Simulation summary

HSE06 on r2SCAN+rVV10 geometries run on Hf₀.₅Zr₀.₅O₂ (Pca2₁), clamped to the polar phase's (011) plane at +1% biaxial strain, in its own lowest orientation, one quasi-random Hf16Zr16O64 cell (remark: not checked against measurements) finished: highest occupied electronic level measured from that of the polar Pca2_1 film, with energies lined up at the anions = 0.00 eV, conduction band edge relative to that of the polar Pca21 film, with levels aligned at the anions = 0.00 eV
transition-state theory on r2SCAN+rVV10 run on lone Ti adatom at a square-microfaceted A step on Ir(111) (remark: this method missed its lab check on barriers) finished: hopping rate per path for step descent at 25 °C = 0.41 s⁻¹, hopping rate per path for step descent at 100 °C = 160 s⁻¹, hopping rate per path for step descent at 250 °C = 150000 s⁻¹, hopping rate per path for step descent at 400 °C = 6.6e+06 s⁻¹
LAK on r2SCAN geometries run on amorphous In-Ga-O with In:Ga = 1:5, O atom (bonded to 2 In and 1 Ga; 3.92 Å from the defect) at an O vacancy (charge +2; the missing O was bonded to 2 In and 2 Ga; nearest metals Ga at 1.7 Å, Ga at 2.2 Å, In at 2.5 Å, In at 2.9 Å and Ga at 3.1 Å) (remark: such values missed their lab check; a learned potential made the glass; includes a lasting rearrangement of the glass) finished: electric quadrupole coupling constant C_Q of the O-17 nucleus = 3.61 MHz
DD-PBE0 on HSE06 geometries run on 4H-silicon carbide, molybdenum-on-silicon substitution, 4H polytype, charge +1, spin 1/2, on the quasi-cubic site of Si, about Cs symmetry, nucleus: Si with 4 C at 1.88 to 1.90 Å, 3.18 Å from the atom with the most spin, mean of 6 alike finished: spin-up minus spin-down electron count in the atom's Voronoi cell = 0.015 electrons
DD-r2SCAN run on diamond cubic silicon, fluorine interstitial paired with selenium at a substitutional site, net spin 0 μB at charge +1 and 1 μB at charge 0 (remark: it has rearranged away from the named sites; such values missed their lab check) finished: E(q = +1, Req of q = 0) − E(q = +1, Req of q = +1) = 0.02 eV, Huang–Rhys factor in charge state +1, starting from the geometry of charge state 0 = 2.5, effective vibrational quantum ħΩ at charge +1 along the generalized coordinate Q between charge states +1 and 0 = 9 meV, E(q = 0, Req of q = +1) − E(q = 0, Req of q = 0) = 0.02 eV, Huang–Rhys factor in charge state 0, starting from the geometry of charge state +1 = 2.5, effective vibrational quantum ħΩ at charge 0 along the generalized coordinate Q between charge states +1 and 0 = 9 meV
DD-r2SCAN run on sinoite (disilicon dinitride oxide), bismuth-on-silicon substitution, in its lowest form at each charge (remark: not checked against measurements) finished: (+/0) charge transition level above the VBM = 2.80 eV, pressure dependence of the (+1/0) level above EV, d(ET − EV)/dP = 27 meV/GPa, pressure coefficient of the (+1/0) transition level relative to the conduction band, as depth below the CBM = 36 meV/GPa
RPBE//rev-vdW-DF2 run on the reaction Si3H8* → SiH3SiHSiH3* + H* on Si-terminated Mo3Si(110) precovered with 3.0 CO per nm², 1.35 nm² cell finished: ETS − E(gas-phase reactant) = -0.32 eV, transition-state energy relative to that on the clean surface, both referenced to the gas phase = 0.10 eV
r2SCAN meta-GGA run on rhombohedral perovskite lanthanum aluminum oxide, hydrogen interstitial paired with the hydrogen interstitial, charge +2 (remark: such values missed their lab check) finished: initial-state O 1s core-level binding-energy shift relative to the perfect crystal, averaged over 2 atoms 1.6 Å from the defect center = 0.56 eV, initial-state O 1s core-level binding-energy shift relative to the perfect crystal, averaged over 2 atoms 2.1 Å from the defect center = 2.05 eV, initial-state O 1s core-level binding-energy shift relative to the perfect crystal, averaged over 2 atoms 3.2 Å from the defect center = 0.27 eV, initial-state O 1s core-level binding-energy shift relative to the perfect crystal, averaged over 2 atoms 3.4 Å from the defect center = 0.26 eV
r2SCAN meta-GGA run on ordered Hf₀.₅Zr₀.₅O₂ in Pc, oxygen interstitial paired with a tantalum-on-hafnium substitution, polar orthorhombic phase, Hf and Zr in alternate (001) planes, charge -1, atom: Hf with 8 O at 2.05 to 2.36 Å, 4.2 Å from the defect finished: net Bader charge on Hf in the ground state = 2.67 e, shift in the QTAIM atomic charge of Hf from its value in the defect-free crystal = 0.01 e
harmonic transition-state theory on optB88-vdW//rev-vdW-DF2 run on SiCl₄* → SiCl₃* + Cl* on Si-terminated tetragonal MoSi₂(112) with 8.1 Cl/nm² preadsorbed, 1.24 nm² cell (remark: the same calculation in rev-vdW-DF2 missed its lab check on clean surfaces' barriers; the layer has a lower arrangement that the search missed; the saddle has no imaginary mode on a rigid slab; the surface itself rearranges; the layer rearranges into a higher form than its reference, and a lower one may exist; may include a further rebuilding of the surface; the saddle is mainly another motion than the bond's breaking; may be too fast, as any rise to the separated fragments isn't counted) finished: log10 γ (reaction probability per gas-phase collision with the surface, no blocking by the layer, 300 °C) = -21.5
r2SCAN ΔSCF on r2SCAN+rVV10 geometries run on hydroxylated α-Al2O3(0001), with 15.3 bridging OH per nm², F atom (in a molecule with no bond to the surface; bonded to Cl; accepting 2 H bonds from O; one of 2 alike) of intact adsorbed ClF3, coverage 0.73 per nm² (remark: its lab check passed, but had no case like this; less sure, as electrons probably drifted into a level that the hole pulls down) finished: F 1s binding energy (referenced to the vacuum level of the adsorbate-free surface, calibrated to one measured line) = 689.36 eV
DD-PBE0 on HSE06 geometries run on hexagonal La2O3 in P-3m1, N on O's site next to Si on La's site, charge +3, spin 1/2, on the O site with 4 La at a mean 2.39 Å, about C1 symmetry, nucleus: La with 7 O at 2.33 to 2.80 Å and 1 N at 3.01 Å, 3.01 Å from the atom with the most spin finished: spin-up minus spin-down electron count in the atom's Voronoi cell = 0.002 electrons
r2SCAN ΔSCF on r2SCAN+rVV10 geometries run on bare amorphous InGaZnO4, C atom (in C5HF6O2; bonded to O and 2 C; one of 2 alike) of reacted hexafluoroacetylacetone (enol) (split into C5HF6O2 (on In and Zn) and H (on O)), coverage 0.86 per nm² (remark: not checked against measurements; one small patch, and a learned potential made the glass; other products may be lower; less sure, as electrons probably drifted into a level that the hole pulls down) finished: core-level C 1s binding-energy shift (relative to C bonded to O and 2 C in gaseous Hhfac, a mean over 2 such atoms) = -1.00 eV, final-state (screening) part of the C 1s shift (relative to C bonded to O and 2 C in gaseous Hhfac, a mean over 2 such atoms) = -1.75 eV
r2SCAN-D4/SMD//B3LYP-D4 run on the aqueous oxidation of the Zn-Te bond of Zn(OH)(H2O)2-TeH (a cluster model of ZnTe) by Br2, 3 further explicit waters, etchant at 1 mol/L, multistep oxidation (remark: this method missed its lab check; the change with temperature is unreliable; the metal has fewer neighbors than in many solids, so may react far more easily than its film; the metal may hold too few waters; ωB97M-V's barriers on metals are below measured ones) finished: log10 of the Eyring rate constant per bond (s⁻¹) at 80 °C and 1 M etchant = 10.3
binary-encounter-Bethe (BEB) theory on G0W0 levels//ωB97X-D3(BJ) run on gaseous Zr(SH), name: (sulfanyl)zirconium (remark: not checked against measurements; a ground state's spin is unsure) finished: peak total electron-impact ionisation cross-section = 12.2 Å², electron energy at the ionization cross section maximum = 51 eV
r2SCAN meta-GGA run on Pca2_1 ZrO₂:Sr with 3.12% Sr on the cation sublattice and 1.56% compensating plus 3.12% uncompensated V_O on the O sublattice, stress-free, one quasi-random Zr31SrO61 cell (remark: not checked against measurements) finished: isotropic aggregate bulk modulus, (KV + KR)/2 = 192 GPa, Hill-averaged shear modulus = 94 GPa
ωB97M-V/C-PCM//B3LYP-D4 run on reaction of F⁻(aq) with the low-k SiOCH model cluster Si(OH)₃-CH₃ that breaks the Si–C bond, 6 further explicit waters, etchant at 1 mol/L, associative path (remark: this method missed its lab check) finished: Gibbs energy change ΔG for forming the prereaction complex from the separated reactants at 25 °C = 4.2 kJ/mol, free energy of the Si–F bond-forming transition state TS1 relative to the isolated reactants at 25 °C = 49.0 kJ/mol, G(adduct intermediate) − G(separated reactants) at 25 °C = 39.7 kJ/mol, Gibbs energy of the Si–C cleavage/H-transfer transition state (TS2) at 25 °C measured from the reactants at infinite separation = 150.2 kJ/mol, product-complex free energy at 25 °C, referenced to the free reactants = -79.2 kJ/mol
HSE06 + transition-state theory with r2SCAN prefactors run on oxygen vacancy in amorphous In–Zn–O (In:Zn = 1:2) (remark: a learned potential made the glass; not checked against measurements) finished: standard deviation across samples of the Arrhenius activation energy of defect diffusion, charge state +2, 100 to 400 °C = 0.15 eV
r2SCAN with a full core hole run on amorphous In-Ga-Zn oxide (In:Ga:Zn = 3:2:1), O atom (of a hydroxyl; neighbours Zn at 2.14 Å (which has 5 O), In at 2.18 Å (5 O), In at 2.36 Å (6 O), In at 2.50 Å (6 O); H at 0.978 Å; 0.98 Å from the defect) at interstitial H (charge +1; as a hydroxyl; nearest metals In at 2.3 Å, In at 2.5 Å, In at 2.6 Å, Zn at 2.7 Å and In at 2.8 Å) (remark: such values missed their lab check; a learned potential made the glass) finished: O K-edge NEXAFS onset shift referenced to the same atom without the defect = 1.96 eV, O K-edge XAS centroid shift vs. the same atom in the defect-free structure = 0.91 eV
GGA-PBEsol run on layered hexagonal (held flat) AlN with Mg on 16.7% of the cation sites and Hf on 16.7% of the cation sites, clamped to the wurtzite phase's (0001) plane at -3% biaxial strain, one quasi-random Al32Mg8Hf8N48 cell (remark: not checked against measurements) finished: unit-cell parameter a = 3.146 Å, c = 4.671 Å
r2SCAN with HSE06 band edges run on ceria (CeO2) in Fm-3m, interstitial Au (remark: a lower state may be missing) finished: ZPL energy for electron capture by the +3 charge state = 1.94 eV
r2SCAN+rVV10 run on bare NiSi(010), in the setting Pnma, whose b is the shortest axis, Ta atom (in F4Ta; bonded to 4 F, and to Si of the surface) of reacted TaF5 (split into F4Ta (on Si) and F (on Si)), coverage 0.89 per nm² (remark: the thin slab distorts; the surface is metastable, as it has a lower form; other products may be lower) finished: shortest Ta-F bond distance = 1.84 Å, distance from Ta to its farthest bonded F neighbor = 2.16 Å, Ta(adsorbate)-Si(surface) bond distance = 2.52 Å, vertical distance above the highest heavy atom of the adsorbate-free surface = 2.1 Å
r2SCAN+rVV10 run on single V adatom on bare α-quartz SiO₂(0001), closed by siloxane bridges finished: nearest-neighbour distance to O at the preferred adsorption site = 2.30 Å, height above the topmost atom of the clean surface at the most stable adsorption site = 2.22 Å, Bader charge at the preferred adsorption site = 0.11 e, adatom spin moment magnitude (Hirshfeld) at the preferred adsorption site = 4.69 μB
harmonic transition-state theory on RPBE//rev-vdW-DF2 run on the reaction Ti(CH2)* → Ti* + CH2* on Si/Ti-terminated C54-TiSi2(131) (axes a < b < c) finished: log10(kf/s⁻¹) at 200 °C = 8.6, log10(kf/s⁻¹) at 300 °C = 9.4, log10(kf/s⁻¹) at 400 °C = 10.0, lg(k_rev/s⁻¹) at 300 °C, site-normalised, unit coverages = 8.7
GGA-PBEsol run on Ba-doped antipolar orthorhombic Pbca Hf₀.₅Zr₀.₅O₂ with 3.12% Ba on the cation sites and 1.56% charge-compensating O vacancies on the O sites, clamped to the polar phase's (001) plane at +1% biaxial strain, in its own lowest orientation, one quasi-random Zr16Hf15BaO63 cell (remark: not checked against measurements) finished: shortest pseudocubic lattice parameter = 4.987 Å, median of the three pseudocubic lattice parameters = 5.088 Å, max(apc, bpc, cpc) = 5.315 Å
CCSD(T)//ωB97X-D3(BJ) run on the gas-phase ligand exchange SiF4 + SiH2Cl2 → SiHF3 + SiHCl2F (remark: not checked against measurements) finished: ΔH_rxn at 298 K = 1.8 kJ/mol
RPBE//rev-vdW-DF2 run on SiH₃CH₃* → CH₃* + SiH₃* on CoSi₂(111) with Si termination and a CH₂CHCH₂ precoverage of 6.3 per nm², 1.12 nm² cell (remark: the barrier may be too high, as the path starts above the reactants' lowest state; a structure isn't fully relaxed; the surface itself rearranges; the layer rearranges into a higher form than its reference, and a lower one may exist; the search may have missed a lower arrangement of the layer; the barrier may be too low, as DFT didn't follow the whole path) finished: ETS − E(gas-phase reactant) = 4.20 eV
rev-vdW-DF2 run on CH₄_ad on the CoAl(110) facet terminated by both Al and Co and already bearing Al(CH₃) at a surface density of 6.6 nm⁻², 0.91 nm² cell finished: adsorbate C–H bond length = 1.10 Å
DD-PBE0 on HSE06 geometries run on wurtzite aluminum nitride in P6₃mc, antimony-on-nitrogen substitution, charge +2, spin 1, about Cs symmetry, nucleus: Al with 3 N at 1.83 to 1.86 Å and 1 Sb at 2.48 Å, 2.48 Å from the atom with the most spin, mean of 2 alike (remark: the isotropic part lacks core polarization) finished: isotropic ²⁷Al HFCC = 1.10 MHz, ²⁷Al anisotropic hyperfine constant b (A∥ = a + 2b) = 5.86 MHz
RPBE run on a single Zn adatom on Fe(100) finished: adatom–Fe bond length (shortest) at the lowest-barrier diffusion transition state = 2.57 Å, height above the topmost atom of the clean surface at the saddle point of the lowest-barrier hop = 2.27 Å, Bader charge at the transition state of the lowest-barrier hop = -0.04 e, unsigned Hirshfeld spin moment of the adatom in the transition state for the easiest hop = 0.13 μB
harmonic transition-state theory on optB88-vdW//rev-vdW-DF2 run on reaction AlH3(N(CH3)3)* → AlH2(N(CH3)3)* + H* on Al-terminated Al3Ta(110) precovered with 7.2 CH3 per nm², 1.4 nm² cell (remark: the same calculation in rev-vdW-DF2 missed its lab check on clean surfaces' barriers; the layer has a lower arrangement that the search missed; any barrier to entering the layer is left out; only an estimate, as no saddle converged; may be too fast, as any rise to the separated fragments isn't counted) finished: log10 γ (reaction probability per gas-phase collision with the surface, no blocking by the layer, 300 °C) = 0.0
r2SCAN-D4/SMD//B3LYP-D4 with no outer waters run on aqueous conversion of [Ce(C3H2O4)(OH)(H2O)4]⁺ (distorted pentagonal bipyramidal, singlet, ligand bound by 2 carboxyl O) to [Ce(C3H3O4)(OH)2(H2O)5]⁺ (dodecahedral, singlet, ligand bound by 1 carboxyl O, protonated at carboxyl O), balanced by liquid water; ligand, in any protonation state: malonate (remark: not checked against measurements) finished: ΔG⦵ at 25 °C = 17.6 kJ/mol